Relaxed structures from a DFT study of Pt on Ag's site at the 1/2⟨110⟩ edge dislocation in Ag (Fm-3m)

They can include metastable forms and reference structures, such as a clean host or a free molecule. Learned potentials proposed many of the starting structures, and made any amorphous part.

The defect in the dipole's cell (Ag743Pt), relaxed in PBEsol with the first 504 atoms held:
744
Lattice="44.7243 0 0 0.0742 28.0606 2.4825 0 0 9.93" pbc="T T T"
Ag 2.851 1.278 0.74
Ag 17.828 1.309 0.727
Ag 5.831 1.37 0.713
Ag 8.823 1.406 0.7
Ag 11.834 1.407 0.698
Ag 14.84 1.382 0.706
Ag 21.371 8.113 0.733
Ag 26.768 0.944 0.816
Ag 29.738 0.881 0.825
Ag 23.794 1.052 0.793
Ag 20.813 1.187 0.76
Ag 2.205 8.219 0.763
Ag 18.615 8.267 0.823
Ag 4.942 8.344 0.886
Ag 15.89 8.344 0.969
Ag 7.666 8.354 1.034
Ag 10.408 8.318 1.119
Ag 13.159 8.323 1.093
Ag 7.291 3.689 1.427
Ag 10.323 3.689 1.405
Ag 13.361 3.683 1.412
Ag 16.388 3.652 1.448
Ag 22.384 3.413 1.539
Ag 1.283 3.509 1.516
Ag 19.396 3.549 1.497
Ag 4.277 3.631 1.471
Ag 28.517 10.221 1.529
Ag 31.339 10.193 1.513
Ag 28.304 3.215 1.581
Ag 31.247 3.175 1.585
Ag 34.188 3.17 1.587
Ag 37.128 3.201 1.586
Ag 25.353 3.294 1.567
Ag 40.073 3.27 1.574
Ag 43.03 3.377 1.551
Ag 25.702 10.288 1.553
Ag 22.903 10.407 1.585
Ag 20.121 10.562 1.635
Ag 25.831 17.373 1.585
Ag 3.462 10.659 1.667
Ag 6.243 10.733 1.748
Ag 17.342 10.686 1.708
Ag 23.053 17.515 1.652
Ag 20.268 17.665 1.696
Ag 14.646 17.824 1.748
Ag 17.464 17.769 1.726
Ag 9.02 10.729 1.817
Ag 11.79 10.718 1.832
Ag 14.562 10.723 1.789
Ag 8.997 17.844 1.758
Ag 11.822 17.844 1.761
Ag 8.808 5.973 2.09
Ag 11.844 5.965 2.076
Ag 14.892 5.957 2.115
Ag 17.975 5.896 2.209
Ag 5.738 5.956 2.161
Ag 41.464 5.625 2.344
Ag 23.972 5.651 2.331
Ag 44.409 5.737 2.311
Ag 21.005 5.773 2.288
Ag 2.676 5.865 2.253
Ag 27.299 19.698 2.344
Ag 29.819 5.511 2.363
Ag 32.726 5.492 2.366
Ag 35.631 5.503 2.367
Ag 38.542 5.545 2.361
Ag 26.904 5.562 2.354
Ag 27.154 12.611 2.386
Ag 29.958 12.569 2.353
Ag 24.356 12.707 2.422
Ag 7.437 27.154 2.445
Ag 10.408 27.176 2.444
Ag 13.383 27.163 2.445
Ag 21.567 12.853 2.458
Ag 18.78 12.996 2.5
Ag 4.818 13.067 2.527
Ag 24.57 19.807 2.48
Ag 25.29 26.754 2.535
Ag 22.306 26.885 2.501
Ag 19.326 27.015 2.471
Ag 4.472 27.089 2.455
Ag 16.354 27.112 2.452
Ag 7.614 13.105 2.576
Ag 10.404 13.104 2.605
Ag 13.193 13.098 2.594
Ag 15.985 13.076 2.55
Ag 21.801 19.961 2.551
Ag 18.983 20.08 2.573
Ag 7.549 20.188 2.581
Ag 10.413 20.203 2.584
Ag 13.275 20.193 2.583
Ag 16.134 20.155 2.579
Ag 28.276 26.666 2.561
Ag 1.36 1.215 3.238
Ag 4.34 1.331 3.207
Ag 19.32 1.252 3.226
Ag 7.325 1.394 3.187
Ag 10.328 1.41 3.181
Ag 13.339 1.399 3.183
Ag 16.335 1.353 3.197
Ag 31.307 7.837 3.17
Ag 34.17 7.833 3.171
Ag 25.595 7.933 3.179
Ag 28.447 7.867 3.174
Ag 37.033 7.854 3.174
Ag 39.893 7.911 3.177
Ag 22.768 8.042 3.195
Ag 42.737 8.008 3.181
Ag 0.821 8.142 3.21
Ag 28.582 14.949 3.192
Ag 25.787 15.014 3.243
Ag 28.253 0.907 3.305
Ag 31.225 0.865 3.309
Ag 25.282 0.993 3.289
Ag 22.304 1.118 3.26
Ag 19.987 8.192 3.252
Ag 3.578 8.291 3.299
Ag 22.998 15.146 3.287
Ag 20.211 15.298 3.324
Ag 17.251 8.322 3.375
Ag 6.304 8.363 3.445
Ag 17.415 15.407 3.36
Ag 6.198 15.457 3.383
Ag 9.004 15.478 3.409
Ag 11.808 15.476 3.415
Ag 14.612 15.46 3.395
Ag 20.63 22.358 3.43
Ag 6.052 22.502 3.391
Ag 8.961 22.537 3.387
Ag 11.866 22.54 3.388
Ag 14.774 22.515 3.392
Ag 17.692 22.455 3.404
Ag 14.527 8.338 3.522
Ag 23.609 22.231 3.481
Ag 9.034 8.334 3.572
Ag 11.785 8.315 3.603
Ag 26.657 22.117 3.568
Ag 5.781 3.67 3.93
Ag 8.806 3.692 3.894
Ag 11.843 3.686 3.887
Ag 14.876 3.675 3.91
Ag 23.871 3.349 4.037
Ag 41.549 3.32 4.047
Ag 44.516 3.442 4.017
Ag 20.892 3.481 4.002
Ag 2.778 3.575 3.977
Ag 17.894 3.609 3.955
Ag 27.108 10.249 4.022
Ag 29.928 10.204 4.002
Ag 32.752 10.188 3.993
Ag 24.3 10.341 4.05
Ag 27.222 17.332 4.026
Ag 26.83 3.249 4.058
Ag 29.776 3.19 4.066
Ag 32.718 3.168 4.068
Ag 35.658 3.181 4.069
Ag 38.599 3.23 4.064
Ag 21.511 10.482 4.09
Ag 2.073 10.59 4.115
Ag 24.442 17.438 4.104
Ag 18.733 10.634 4.151
Ag 4.852 10.708 4.189
Ag 15.952 10.715 4.233
Ag 21.663 17.594 4.159
Ag 18.868 17.723 4.195
Ag 7.584 17.835 4.234
Ag 10.41 17.846 4.244
Ag 13.234 17.837 4.239
Ag 16.056 17.802 4.22
Ag 22.225 24.591 4.223
Ag 19.252 24.716 4.192
Ag 7.472 24.844 4.168
Ag 16.298 24.805 4.175
Ag 10.412 24.866 4.168
Ag 13.353 24.854 4.169
Ag 7.633 10.738 4.27
Ag 10.406 10.721 4.314
Ag 13.175 10.72 4.3
Ag 28.23 24.369 4.316
Ag 25.218 24.456 4.268
Ag 16.433 5.937 4.64
Ag 7.278 5.972 4.6
Ag 10.327 5.968 4.559
Ag 13.363 5.963 4.571
Ag 19.499 5.839 4.736
Ag 4.199 5.92 4.693
Ag 28.363 5.532 4.842
Ag 31.273 5.498 4.847
Ag 34.178 5.494 4.849
Ag 37.086 5.52 4.848
Ag 25.441 5.602 4.827
Ag 40.001 5.581 4.837
Ag 22.495 5.708 4.795
Ag 42.932 5.678 4.812
Ag 1.173 5.801 4.769
Ag 28.556 12.584 4.85
Ag 25.754 12.651 4.886
Ag 22.96 12.776 4.922
Ag 25.937 19.738 4.901
Ag 5.954 27.127 4.931
Ag 14.869 27.143 4.93
Ag 17.839 27.069 4.942
Ag 8.922 27.17 4.926
Ag 11.896 27.174 4.927
Ag 20.174 12.93 4.96
Ag 17.383 13.045 5.007
Ag 6.216 13.094 5.035
Ag 23.192 19.886 5.006
Ag 20.397 20.026 5.048
Ag 26.782 26.703 5.033
Ag 23.798 26.817 5.001
Ag 20.815 26.952 4.968
Ag 9.01 13.107 5.078
Ag 11.798 13.101 5.087
Ag 14.588 13.092 5.058
Ag 17.561 20.123 5.059
Ag 8.981 20.199 5.065
Ag 11.844 20.201 5.067
Ag 14.705 20.178 5.064
Ag 29.774 26.643 5.051
Ag 20.813 1.187 5.725
Ag 2.851 1.278 5.705
Ag 17.828 1.309 5.692
Ag 5.831 1.37 5.678
Ag 8.823 1.406 5.665
Ag 11.834 1.407 5.663
Ag 14.84 1.382 5.671
Ag 29.877 7.848 5.654
Ag 32.739 7.832 5.652
Ag 35.602 7.84 5.655
Ag 27.019 7.895 5.659
Ag 38.464 7.878 5.658
Ag 24.177 7.982 5.667
Ag 41.318 7.954 5.66
Ag 21.371 8.113 5.698
Ag 44.147 8.07 5.673
Ag 2.206 8.219 5.728
Ag 27.184 14.973 5.7
Ag 24.391 15.073 5.749
Ag 26.768 0.944 5.781
Ag 29.738 0.881 5.79
Ag 23.794 1.052 5.758
Ag 18.615 8.267 5.788
Ag 21.605 15.224 5.789
Ag 18.814 15.36 5.824
Ag 4.942 8.344 5.851
Ag 15.89 8.344 5.934
Ag 16.013 15.44 5.86
Ag 7.601 15.472 5.88
Ag 10.407 15.479 5.898
Ag 13.21 15.471 5.89
Ag 22.113 22.297 5.934
Ag 19.157 22.411 5.897
Ag 7.507 22.523 5.871
Ag 10.414 22.542 5.87
Ag 13.32 22.531 5.872
Ag 16.231 22.489 5.879
Ag 7.666 8.354 5.999
Ag 25.123 22.168 6.002
Ag 10.408 8.318 6.084
Ag 13.159 8.323 6.058
Ag 28.201 22.086 6.099
Ag 4.277 3.631 6.436
Ag 7.291 3.689 6.392
Ag 10.324 3.689 6.37
Ag 13.361 3.683 6.378
Ag 16.388 3.652 6.413
Ag 28.304 3.215 6.546
Ag 25.353 3.294 6.532
Ag 40.073 3.27 6.54
Ag 22.384 3.413 6.504
Ag 43.03 3.377 6.516
Ag 1.283 3.509 6.481
Ag 19.396 3.549 6.462
Ag 28.517 10.221 6.494
Ag 31.34 10.193 6.478
Ag 25.702 10.289 6.518
Ag 25.831 17.373 6.55
Ag 31.247 3.175 6.55
Ag 34.188 3.17 6.552
Ag 37.128 3.201 6.55
Ag 22.903 10.407 6.55
Ag 20.121 10.562 6.6
Ag 3.462 10.659 6.632
Ag 23.053 17.515 6.617
Ag 8.942 24.859 6.65
Ag 6.243 10.733 6.713
Ag 17.343 10.687 6.673
Ag 20.268 17.665 6.661
Ag 8.997 17.844 6.723
Ag 11.822 17.844 6.725
Ag 14.646 17.824 6.713
Ag 17.464 17.769 6.691
Ag 23.719 24.522 6.727
Ag 20.736 24.657 6.689
Ag 6.001 24.819 6.653
Ag 14.825 24.834 6.654
Ag 17.773 24.765 6.664
Ag 11.883 24.864 6.651
Ag 9.02 10.73 6.781
Ag 11.79 10.718 6.797
Ag 14.563 10.723 6.754
Ag 26.722 24.403 6.775
Ag 11.843 5.965 7.041
Ag 5.738 5.956 7.126
Ag 8.807 5.973 7.055
Ag 14.893 5.957 7.08
Ag 2.676 5.865 7.218
Ag 17.974 5.896 7.174
Ag 29.819 5.511 7.328
Ag 32.726 5.492 7.331
Ag 35.631 5.503 7.332
Ag 38.542 5.546 7.326
Ag 26.904 5.562 7.319
Ag 41.464 5.625 7.309
Ag 23.972 5.651 7.296
Ag 44.409 5.737 7.276
Ag 21.005 5.773 7.252
Ag 29.958 12.569 7.318
Ag 27.299 19.698 7.309
Ag 27.154 12.611 7.351
Ag 24.356 12.707 7.386
Ag 21.567 12.853 7.423
Ag 24.57 19.807 7.445
Ag 19.326 27.015 7.436
Ag 4.472 27.089 7.42
Ag 16.354 27.112 7.416
Ag 7.437 27.154 7.41
Ag 10.408 27.176 7.409
Ag 13.383 27.163 7.411
Ag 18.78 12.996 7.465
Ag 4.818 13.067 7.492
Ag 7.614 13.105 7.541
Ag 15.985 13.076 7.515
Ag 21.801 19.961 7.516
Ag 18.983 20.08 7.538
Ag 7.549 20.188 7.546
Ag 10.413 20.203 7.549
Ag 13.275 20.193 7.548
Ag 16.134 20.155 7.544
Ag 28.276 26.666 7.526
Ag 25.29 26.754 7.5
Ag 22.306 26.885 7.466
Ag 10.404 13.104 7.57
Ag 13.192 13.098 7.559
Ag 10.327 1.41 8.146
Ag 13.339 1.398 8.148
Ag 31.307 7.837 8.135
Ag 34.17 7.833 8.136
Ag 25.595 7.933 8.144
Ag 28.447 7.867 8.139
Ag 37.033 7.854 8.139
Ag 39.893 7.911 8.141
Ag 42.737 8.008 8.146
Ag 22.304 1.118 8.225
Ag 1.36 1.215 8.203
Ag 4.34 1.331 8.172
Ag 19.32 1.252 8.191
Ag 7.325 1.394 8.152
Ag 16.335 1.353 8.162
Ag 22.768 8.043 8.16
Ag 0.821 8.142 8.175
Ag 19.987 8.192 8.217
Ag 28.582 14.949 8.157
Ag 25.787 15.014 8.208
Ag 28.253 0.907 8.27
Ag 31.225 0.865 8.274
Ag 25.282 0.993 8.254
Ag 3.578 8.291 8.264
Ag 17.251 8.322 8.34
Ag 22.998 15.146 8.252
Ag 20.211 15.298 8.289
Ag 17.414 15.407 8.325
Ag 6.198 15.457 8.348
Ag 6.304 8.363 8.41
Ag 9.004 15.478 8.374
Ag 11.808 15.476 8.38
Ag 14.612 15.46 8.36
Ag 23.609 22.231 8.445
Ag 20.63 22.358 8.395
Ag 6.052 22.502 8.356
Ag 8.961 22.537 8.352
Ag 11.866 22.54 8.353
Ag 14.774 22.515 8.357
Ag 17.692 22.455 8.369
Ag 9.034 8.333 8.537
Ag 14.527 8.338 8.487
Ag 26.657 22.117 8.533
Ag 11.785 8.315 8.568
Ag 2.778 3.575 8.942
Ag 17.894 3.609 8.92
Ag 5.782 3.67 8.895
Ag 8.805 3.692 8.86
Ag 11.843 3.686 8.852
Ag 14.877 3.675 8.874
Ag 26.83 3.249 9.023
Ag 29.776 3.19 9.031
Ag 32.718 3.168 9.033
Ag 35.658 3.181 9.034
Ag 38.599 3.23 9.029
Ag 23.871 3.349 9.002
Ag 41.55 3.319 9.012
Ag 44.516 3.442 8.982
Ag 20.893 3.481 8.967
Ag 27.108 10.249 8.987
Ag 29.928 10.204 8.967
Ag 32.752 10.188 8.958
Ag 24.3 10.341 9.015
Ag 27.222 17.332 8.99
Ag 21.51 10.483 9.055
Ag 2.073 10.59 9.08
Ag 18.732 10.634 9.116
Ag 24.442 17.438 9.068
Ag 21.663 17.594 9.123
Ag 7.472 24.844 9.133
Ag 16.298 24.805 9.14
Ag 10.413 24.866 9.133
Ag 13.353 24.854 9.134
Ag 4.852 10.708 9.154
Ag 7.633 10.737 9.235
Ag 15.952 10.715 9.198
Ag 18.868 17.723 9.159
Ag 7.584 17.835 9.198
Ag 10.41 17.847 9.208
Ag 13.234 17.837 9.203
Ag 16.056 17.802 9.184
Ag 25.218 24.456 9.233
Ag 22.225 24.591 9.188
Ag 19.252 24.716 9.157
Ag 10.405 10.721 9.279
Ag 13.175 10.721 9.265
Ag 28.231 24.369 9.281
Ag 10.328 5.968 9.524
Ag 13.363 5.963 9.535
Ag 16.434 5.937 9.606
Ag 7.278 5.973 9.566
Ag 1.173 5.801 9.734
Ag 19.5 5.839 9.701
Ag 4.199 5.92 9.658
Ag 28.363 5.532 9.807
Ag 31.273 5.498 9.812
Ag 34.178 5.494 9.814
Ag 37.086 5.52 9.813
Ag 25.441 5.602 9.792
Ag 40.001 5.581 9.802
Ag 22.495 5.708 9.76
Ag 42.932 5.678 9.777
Ag 28.556 12.584 9.816
Ag 25.754 12.651 9.851
Ag 22.961 12.776 9.887
Ag 20.174 12.93 9.925
Ag 25.937 19.739 9.865
Ag 20.815 26.952 9.932
Ag 5.954 27.127 9.895
Ag 14.869 27.143 9.894
Ag 17.839 27.069 9.906
Ag 8.921 27.17 9.89
Ag 11.896 27.174 9.892
Ag 17.383 13.045 9.972
Ag 6.216 13.094 10
Ag 9.01 13.106 10.043
Ag 14.588 13.092 10.023
Ag 23.192 19.886 9.97
Ag 20.397 20.026 10.012
Ag 17.561 20.123 10.023
Ag 8.981 20.199 10.029
Ag 11.844 20.201 10.031
Ag 14.705 20.178 10.028
Ag 29.774 26.643 10.015
Ag 26.782 26.703 9.997
Ag 23.798 26.817 9.965
Ag 11.798 13.101 10.052
Ag 29.877 7.848 10.619
Ag 32.739 7.832 10.617
Ag 35.602 7.84 10.62
Ag 27.019 7.895 10.624
Ag 38.464 7.878 10.623
Ag 24.177 7.982 10.632
Ag 41.318 7.954 10.625
Ag 44.147 8.07 10.638
Ag 27.184 14.973 10.664
Ag 24.391 15.073 10.713
Ag 21.605 15.224 10.753
Ag 16.014 15.439 10.824
Ag 18.814 15.36 10.788
Ag 7.601 15.472 10.844
Ag 7.507 22.523 10.835
Ag 10.414 22.542 10.834
Ag 13.32 22.531 10.836
Ag 16.231 22.489 10.843
Ag 10.406 15.479 10.862
Ag 13.21 15.471 10.854
Ag 22.113 22.297 10.898
Ag 19.158 22.411 10.861
Ag 25.123 22.168 10.966
Ag 28.2 22.085 11.064
Ag 6.002 24.819 11.617
Ag 14.825 24.834 11.618
Ag 17.773 24.765 11.628
Ag 8.943 24.859 11.614
Ag 11.883 24.864 11.615
Ag 26.722 24.403 11.739
Ag 23.719 24.522 11.691
Ag 20.736 24.657 11.653
Ag 32.714 0.857 0.827
Ag 35.687 0.869 0.828
Ag 38.652 0.921 0.822
Ag 41.619 1.019 0.801
Ag 44.594 1.147 0.771
Ag 34.165 10.188 1.512
Ag 36.991 10.207 1.523
Ag 39.812 10.264 1.542
Ag 42.62 10.368 1.565
Ag 0.684 10.512 1.605
Ag 39.709 17.358 1.575
Ag 42.493 17.477 1.653
Ag 0.55 17.632 1.697
Ag 3.351 17.748 1.724
Ag 6.171 17.817 1.743
Ag 32.775 19.72 2.148
Ag 30.027 19.702 2.204
Ag 35.522 19.689 2.208
Ag 32.761 12.556 2.338
Ag 35.566 12.557 2.349
Ag 38.247 19.68 2.335
Ag 38.372 12.59 2.378
Ag 41.173 12.675 2.409
Ag 43.965 12.809 2.443
Ag 2.026 12.96 2.482
Ag 40.964 19.771 2.468
Ag 40.27 26.723 2.541
Ag 43.246 26.845 2.506
Ag 1.503 26.98 2.478
Ag 43.736 19.925 2.555
Ag 1.834 20.052 2.574
Ag 4.686 20.139 2.577
Ag 31.278 26.63 2.571
Ag 34.293 26.622 2.572
Ag 37.291 26.646 2.565
Ag 31.374 14.934 3.154
Ag 34.161 14.928 3.153
Ag 36.953 14.931 3.188
Ag 39.75 14.994 3.231
Ag 34.201 0.859 3.31
Ag 37.17 0.89 3.309
Ag 40.135 0.966 3.296
Ag 43.106 1.083 3.269
Ag 42.54 15.108 3.28
Ag 0.601 15.26 3.319
Ag 3.395 15.386 3.351
Ag 0.194 22.323 3.43
Ag 3.134 22.43 3.403
Ag 41.937 22.193 3.477
Ag 38.895 22.091 3.575
Ag 29.738 22.073 3.653
Ag 32.781 22.068 3.679
Ag 35.822 22.059 3.655
Ag 32.772 17.316 3.921
Ag 35.578 10.194 3.999
Ag 38.403 10.229 4.015
Ag 41.218 10.31 4.035
Ag 30.001 17.311 3.95
Ag 35.542 17.299 3.951
Ag 38.321 17.312 4.019
Ag 44.016 10.437 4.065
Ag 41.101 17.408 4.099
Ag 43.879 17.558 4.161
Ag 1.948 17.696 4.195
Ag 4.76 17.789 4.216
Ag 43.326 24.554 4.224
Ag 1.575 24.683 4.195
Ag 4.529 24.783 4.175
Ag 31.263 24.349 4.346
Ag 34.302 24.342 4.346
Ag 37.331 24.349 4.321
Ag 40.338 24.425 4.274
Ag 31.398 19.716 4.645
Ag 34.151 19.71 4.646
Ag 31.36 12.56 4.825
Ag 34.164 12.555 4.824
Ag 36.969 12.569 4.845
Ag 28.661 19.69 4.751
Ag 36.891 19.672 4.752
Ag 39.774 12.627 4.874
Ag 42.57 12.738 4.908
Ag 0.632 12.887 4.944
Ag 39.606 19.711 4.907
Ag 2.988 27.039 4.947
Ag 3.421 13.022 4.986
Ag 42.343 19.852 5.011
Ag 38.78 26.677 5.04
Ag 41.76 26.783 5.007
Ag 44.738 26.915 4.974
Ag 0.42 19.993 5.05
Ag 3.259 20.101 5.059
Ag 6.117 20.168 5.061
Ag 32.785 26.625 5.056
Ag 35.793 26.629 5.053
Ag 32.768 14.932 5.631
Ag 35.557 14.928 5.65
Ag 44.595 1.149 5.737
Ag 29.979 14.938 5.652
Ag 38.352 14.951 5.692
Ag 41.146 15.04 5.74
Ag 32.714 0.858 5.792
Ag 35.687 0.869 5.793
Ag 38.652 0.921 5.787
Ag 41.618 1.019 5.766
Ag 43.932 15.185 5.784
Ag 1.996 15.329 5.818
Ag 4.795 15.429 5.849
Ag 43.441 22.263 5.931
Ag 1.668 22.381 5.897
Ag 4.594 22.47 5.878
Ag 40.438 22.137 6.002
Ag 37.359 22.059 6.108
Ag 31.262 22.07 6.155
Ag 34.296 22.063 6.156
Ag 31.387 17.315 6.411
Ag 34.158 17.31 6.411
Ag 34.166 10.189 6.477
Ag 36.991 10.207 6.489
Ag 39.812 10.264 6.506
Ag 42.62 10.369 6.53
Ag 28.613 17.313 6.467
Ag 36.933 17.297 6.465
Ag 39.712 17.343 6.542
Ag 0.683 10.515 6.57
Ag 42.486 17.484 6.617
Ag 0.547 17.632 6.663
Ag 3.351 17.748 6.689
Ag 6.171 17.817 6.708
Ag 41.838 24.49 6.731
Ag 0.093 24.623 6.692
Ag 3.054 24.738 6.666
Ag 32.782 24.346 6.833
Ag 35.818 24.338 6.819
Ag 29.745 24.354 6.817
Ag 38.838 24.367 6.786
Ag 32.776 19.719 7.113
Ag 30.027 19.703 7.169
Ag 35.525 19.691 7.17
Ag 32.762 12.557 7.303
Ag 35.567 12.561 7.315
Ag 38.372 12.591 7.343
Ag 38.252 19.665 7.33
Ag 41.173 12.676 7.375
Ag 43.963 12.814 7.409
Ag 2.026 12.96 7.447
Ag 1.503 26.981 7.442
Ag 40.968 19.782 7.462
Ag 43.739 19.929 7.518
Ag 1.835 20.052 7.54
Ag 4.686 20.14 7.542
Ag 31.278 26.63 7.537
Ag 34.291 26.623 7.538
Ag 37.289 26.646 7.529
Ag 40.269 26.723 7.506
Ag 43.251 26.85 7.474
Ag 31.375 14.935 8.119
Ag 34.163 14.93 8.118
Ag 43.105 1.081 8.234
Ag 36.958 14.94 8.154
Ag 39.75 14.99 8.201
Ag 42.535 15.12 8.248
Ag 34.202 0.859 8.275
Ag 37.17 0.89 8.274
Ag 40.134 0.965 8.26
Ag 0.6 15.261 8.284
Ag 3.394 15.386 8.316
Ag 41.959 22.204 8.44
Ag 0.199 22.326 8.396
Ag 3.133 22.43 8.368
Ag 38.918 22.064 8.543
Ag 29.738 22.073 8.619
Ag 32.779 22.068 8.645
Ag 35.819 22.058 8.619
Ag 30.002 17.312 8.915
Ag 32.773 17.316 8.885
Ag 35.546 17.303 8.916
Ag 35.578 10.194 8.964
Ag 38.403 10.23 8.98
Ag 41.218 10.31 9
Ag 44.016 10.437 9.03
Ag 38.325 17.318 8.994
Ag 41.093 17.421 9.071
Ag 43.876 17.56 9.126
Ag 4.529 24.783 9.141
Ag 1.946 17.696 9.159
Ag 4.759 17.789 9.182
Ag 40.339 24.418 9.236
Ag 43.331 24.558 9.195
Ag 1.577 24.685 9.16
Ag 31.263 24.349 9.311
Ag 34.302 24.342 9.312
Ag 37.337 24.341 9.28
Ag 31.4 19.716 9.609
Ag 34.156 19.71 9.611
Ag 28.662 19.69 9.716
Ag 36.892 19.676 9.725
Ag 31.36 12.56 9.79
Ag 34.163 12.555 9.788
Ag 36.969 12.569 9.809
Ag 39.774 12.627 9.841
Ag 42.57 12.74 9.873
Ag 0.633 12.886 9.909
Pt 39.603 19.692 9.87
Ag 44.74 26.917 9.94
Ag 2.989 27.04 9.912
Ag 3.421 13.022 9.95
Ag 42.338 19.856 9.973
Ag 0.412 19.994 10.016
Ag 3.256 20.101 10.024
Ag 6.116 20.168 10.026
Ag 32.785 26.624 10.021
Ag 35.796 26.628 10.017
Ag 38.78 26.675 10.002
Ag 41.757 26.78 9.972
Ag 29.979 14.938 10.616
Ag 32.767 14.931 10.596
Ag 35.556 14.926 10.613
Ag 38.351 14.953 10.659
Ag 41.145 15.045 10.706
Ag 43.933 15.184 10.748
Ag 1.997 15.329 10.783
Ag 4.796 15.428 10.814
Ag 4.594 22.47 10.842
Ag 43.439 22.261 10.9
Ag 1.668 22.38 10.863
Ag 40.424 22.112 10.954
Ag 31.263 22.07 11.121
Ag 34.296 22.063 11.121
Ag 37.358 22.066 11.065
Ag 28.612 17.313 11.432
Ag 31.387 17.315 11.376
Ag 34.155 17.309 11.374
Ag 36.925 17.29 11.435
Ag 3.054 24.738 11.631
Ag 38.842 24.372 11.744
Ag 41.826 24.476 11.693
Ag 0.092 24.622 11.658
Ag 32.782 24.346 11.797
Ag 35.823 24.338 11.782
Ag 29.745 24.354 11.782
